Ga5P3As2(0 1 0) [Cm] (5.9 Å thick) was studied in DFT (r2SCAN), where its surface energy γ equals 0.87 J/m².
The (001) surface of orthorhombic CsMnO4 [Pnma] (7.9 Å film) was studied in SG4 (remark: doubtful: it includes the strain energy of another functional's geometry), where its surface energy γ equals 0.06 J/m².
Within hybrid DFT (HSE06), Ir2Pt(0001) [P-3m1] (20.0 Å thick) (remark: doubtful: it includes the strain energy of another functional's geometry) is found to have a surface energy γ of 3.07 J/m².
Within PET-MAD-S 1.6 (machine-learned potential), TiBi2(1 0 0) [Fddd] (5.7 Å thick) is found to have a surface energy γ of 0.62 J/m².
The (010) surface of La3Rh4Ga2 [C2/m] (8.4 Å film) was studied in hybrid DFT (HSE06) (remark: doubtful: it includes the strain energy of another functional's geometry), where its surface energy γ equals 1.18 J/m².
The (100) surface of Y2CuSe [Cmcm] (15.4 Å film) was studied in r2SCAN+D3(BJ), where its surface energy γ equals 1.47 J/m².
Within MS-B86bl, AuIn8(1 0 0) [I4/mmm] (9.8 Å thick) (remark: doubtful: it includes the strain energy of another functional's geometry) is found to have a surface energy γ of 0.31 J/m².
Within CHGNet 0.3.0 (machine-learned potential), the (010) surface of Pb5SnS6 [C2/m] (18.7 Å film) is found to have a surface energy γ of 0.18 J/m².
Within MACE-MPA-0+D3(BJ) (machine-learned potential), La2ZnPtO6(0 1 0) [P21/c] (5.7 Å thick) is found to have a surface energy γ of 1.44 J/m².
Within SevenNet-l3i5 (machine-learned potential), HfMn4As2(1 0 0) [P42/mnm] (3.5 Å thick) is found to have a surface energy γ of 1.43 J/m².
Within PET-OMat-S (machine-learned potential), CrIr2Zn(1 1 0) [P4/mmm] (3.8 Å thick) is found to have a surface energy γ of 2.55 J/m².
Within vdW-DF3-opt2, Ca5ZnO6(0 1 0) [C2/m] (10.0 Å thick) (remark: doubtful: it includes the strain energy of another functional's geometry) is found to have a surface energy γ of 1.57 J/m².
La2RhSn4(0 1 0) [Amm2] (11.5 Å thick) was studied in DFT (r2SCAN) (remark: doubtful: the cell's symmetry or starting geometry may have kept it from a lower structure), where its surface energy γ equals 1.11 J/m².
The (101) surface of V3Mo2Rh [P4/mmm] (5.7 Å film) was studied in BEEF-vdW (remark: doubtful: it includes the strain energy of another functional's geometry), where its surface energy γ equals 2.91 J/m².
BaRh4Sn6(0 0 1) [I-42m] (14.4 Å thick) was studied in DFT (PBEsol), where its surface energy γ equals 1.04 J/m².
Within DFT (r2SCAN), the (101) surface of Sc5Zn4Al [P4/mmm] (13.0 Å film) is found to have a surface energy γ of 1.66 J/m².
Ca4IrZn(0 0 1) [C2/c] (8.2 Å thick) was studied in GAM (remark: doubtful: it includes the strain energy of another functional's geometry), where its surface energy γ equals 0.80 J/m².
Within DFT-LDA, the (11-20) surface of MgCd3S3Se [P3m1] (6.2 Å film) (remark: doubtful: it includes the strain energy of another functional's geometry) is found to have a surface energy γ of 0.53 J/m².
Cu6Al(0001) [R-3m] (14.3 Å thick) was studied in WC (remark: doubtful: it includes the strain energy of another functional's geometry), where its surface energy γ equals 1.96 J/m².
In2PAs(1 0 0) [Pca21] (10.9 Å thick) was studied in HISS (remark: doubtful: it includes the strain energy of another functional's geometry), where its surface energy γ equals 0.53 J/m².
Within MACE-MPA-0 (machine-learned potential), alpha-TeVO4(0 0 1) (6.0 Å thick) is found to have a surface energy γ of 0.43 J/m².
Within r2SCAN+SOC, the (311) surface of L12 AuCu3 [Pm-3m] (4.5 Å film) (remark: doubtful: it includes the strain energy of another functional's geometry) is found to have a surface energy γ of 1.56 J/m².
Within PBEsol+U, α-UO3(10-10) [P-3m1] (9.8 Å thick) (remark: doubtful: it includes the strain energy of another functional's geometry) is found to have a surface energy γ of 0.64 J/m².
Within DFT (r2SCAN), Ir6Zn5Ge(0 1 0) [Cmmm] (19.1 Å thick) is found to have a surface energy γ of 1.98 J/m².